Computed values

formula	case	method	remark	l = 0 component of the spin population in the atom's PAW augmentation sphere [electrons]	p-projected spin density integrated over the atomic PAW sphere [electrons]	d-orbital spin population in the atom's PAW sphere [electrons]
low-density amorphous InGaZnO₄ (5.53 g/cm³)	Zn atom (neighbours O at 1.99, 2.00, 2.09, 2.11 and 2.11 Å; nearest metal Zn at 3.01 Å; 6.3 Å from the defect) at an O vacancy (charge +1; the missing O was bonded to 3 In and 1 Ga; nearest metals Ga at 2.2 Å, In at 2.3 Å, In at 2.4 Å, In at 2.8 Å and In at 3.0 Å)	HSE06 on r2SCAN geometries	a learned potential made the glass; this form is never the stable one in HSE06	0.002	0.003	0.005